crystal	space group	case	theory	result
CsScP₂O₇	R3m	-	r2SCAN meta-GGA	formation energy from the elements -2.83 eV per atom
B₃P₄N₃Se₂	P3	-	r2SCAN meta-GGA	formation energy from the elements -0.69 eV per atom
B2SO6	I-42d	-	r2SCAN meta-GGA	formation energy from the elements -1.92 eV per atom
KNaLuF₅	C222₁	gap: HSE06, wavelength: 589, thickness: 500	r2SCAN+rVV10 with independent particles and HSE06's gap, at long wavelengths	independent-particle refractive index in the long-wavelength limit 1.43; zero-frequency birefringence at the independent-particle level 0.008